First-principles data

Within ωB97M-V//ωB97X-D3(BJ), the addition channel of the gas-phase WOCl₄ + HBr reaction leading to W(OH)BrCl₄ (remark: not checked against measurements) is found to have an enthalpy of reaction at 298 K of 42.4 kJ mol⁻¹, a Gibbs free energy change for the reaction at 100 °C and 1 bar of 92.8 kJ mol⁻¹, a Gibbs free energy change for the reaction at 200 °C and 1 bar of 106.6 kJ mol⁻¹, a Gibbs free energy change for the reaction at 300 °C and 1 bar of 120.2 kJ mol⁻¹ and a Gibbs free energy change for the reaction at 400 °C and 1 bar of 133.8 kJ mol⁻¹.

Within ωB97M-V//ωB97X-D3(BJ), the exchange reaction SnH₂Cl₂(g) + BH₃(g) → SnH₃Cl(g) + BH₂Cl(g) (remark: not checked against measurements) is found to have an enthalpy of reaction at 298 K of -16.3 kJ mol⁻¹, a Gibbs free energy change for the reaction at 100 °C and 1 bar of -19.6 kJ mol⁻¹, a Gibbs free energy change for the reaction at 200 °C and 1 bar of -20.4 kJ mol⁻¹, a Gibbs free energy change for the reaction at 300 °C and 1 bar of -21.3 kJ mol⁻¹ and a Gibbs free energy change for the reaction at 400 °C and 1 bar of -22.1 kJ mol⁻¹.

the gas-phase insertion SiH(N(CH3)2)3 + SiF2 → CH3N(CH3)Si(N(CH3)2)(SiHF2)N(CH3)CH3 was studied in ωB97M-V//ωB97X-D3(BJ), where its enthalpy of reaction at 298 K equals -104.6 kJ mol⁻¹, its Gibbs free energy change for the reaction at 100 °C and 1 bar equals -43.7 kJ mol⁻¹, its Gibbs free energy change for the reaction at 200 °C and 1 bar equals -26.6 kJ mol⁻¹, its Gibbs free energy change for the reaction at 300 °C and 1 bar equals -9.5 kJ mol⁻¹ and its Gibbs free energy change for the reaction at 400 °C and 1 bar equals 7.5 kJ mol⁻¹.

the exchange reaction GeH₃Cl(g) + SiH₄(g) → GeH₄(g) + SiH₃Cl(g) was studied in r2SCAN-D4//ωB97X-D3(BJ) (remark: not checked against measurements), where its enthalpy of reaction at 298 K equals -21.9 kJ mol⁻¹.

the gas-phase protolysis SiHI2OH + H2O → SiI2(OH)2 + H2 was studied in r2SCAN-D4//ωB97X-D3(BJ), where its enthalpy of reaction at 298 K equals -103.5 kJ mol⁻¹.

the exchange reaction SiH(CH₂CH₃)₂(CH₃)(g) + Zn(C₂H₅)₂(g) → SiH(CH₂CH₃)₃(g) + Zn(C₂H₅)(CH₃)(g) was studied in PW6B95-D3(BJ)//ωB97X-D3(BJ) (remark: not checked against measurements), where its enthalpy of reaction at 298 K equals -9.1 kJ mol⁻¹.

the exchange reaction SiH(OCH₃)₃(g) + BH₃(g) → SiH₂(OCH₃)₂(g) + BH₂OCH₃(g) was studied in ωB97M-V//ωB97X-D3(BJ) (remark: not checked against measurements), where its enthalpy of reaction at 298 K equals -35.5 kJ mol⁻¹, its Gibbs free energy change for the reaction at 100 °C and 1 bar equals -40.0 kJ mol⁻¹, its Gibbs free energy change for the reaction at 200 °C and 1 bar equals -41.8 kJ mol⁻¹, its Gibbs free energy change for the reaction at 300 °C and 1 bar equals -43.6 kJ mol⁻¹ and its Gibbs free energy change for the reaction at 400 °C and 1 bar equals -45.4 kJ mol⁻¹.

Within CCSD(T)//ωB97X-D3(BJ), the reaction of Ga(OH)F₂ with H₂O to form Ga(OH)₂F and HF in the gas phase is found to have an enthalpy of reaction at 298 K of 16.3 kJ mol⁻¹.